DFT results

- HfGeO3 (No. 148): AMSET without the carriers' screening of phonons (r2SCAN's bands fitted to HSE06's, with spin-orbit coupling) share of polar phonons in the pure crystal's scattering of holes at 900 K 99 %, ratio of the best axis's peak power factor with holes at 900 K by AMSET to the worst axis's at that doping 1.7, peak power factor with holes at 900 K by AMSET along the best axis 2.6 μW/(cm K²), conductivity with 10¹⁹ holes per cm³ at 900 K by AMSET 7 S/cm, mobility with 10¹⁹ holes per cm³ at 900 K by AMSET 4 cm²/(V s)
- GeTe2 (P21/c), temperature: 900, bands: hse06, carriers: holes, doping: 19: AMSET without the carriers' screening of phonons (r2SCAN's bands fitted to HSE06's, with spin-orbit coupling) share of polar phonons in the pure crystal's scattering of holes at 900 K 75 %, rate at which polar phonons scatter holes in the pure crystal at 900 K 177.9 per ps